DFT results

## ordered Ba0.5Sr0.5FeRhP2 in No. 21
r2SCAN meta-GGA results
formation energy: -0.90 eV/atom

## FrGaP in No. 71
r2SCAN+SOC results
remark: doubtful: it includes the strain energy of another functional's geometry
formation energy: -0.45 eV/atom